DFT results

Compound & Space group & Case & Method & Theoretical bandgap [eV] & experiment \\
\hline
rock-salt BaS & Fm-3m & -2% uniaxial strain along [001] & GW (G0W0@PBE) & 3.30 & unstrained BaS (Fm-3m): band gap 4.0 eV \\